crystal	symmetry	case	method	CBM depth below vacuum [eV]
Rb2TlBr3	Immm	(100) surface, 9.5 Å film	DFT (r2SCAN)	1.2